{"compound": "rhombohedral SnGeSeTe", "space_group": "R3m", "system": "(11-20) face, 8.4 Å film", "method": "DFT (r2SCAN)", "surface formation energy [J/m^2]": 0.24}
{"compound": "CoPdNi", "space_group": "C2/m", "system": "(100) surface, 15.9 Å film", "method": "hybrid DFT (HSE06)", "remark": "doubtful: it includes the strain energy of another functional's geometry", "surface formation energy [J/m^2]": 1.34}
{"compound": "monoclinic SnGeBi2Se5", "space_group": "Cm", "system": "(010) face, 11.6 Å film", "method": "optB86b-vdW", "remark": "doubtful: it includes the strain energy of another functional's geometry", "surface formation energy [J/m^2]": 0.33}
{"compound": "Mn2FeB2", "space_group": "P4/mbm", "system": "(101) surface, 7.7 Å film", "method": "BEEF-vdW", "remark": "doubtful: it includes the strain energy of another functional's geometry", "surface formation energy [J/m^2]": 3.15}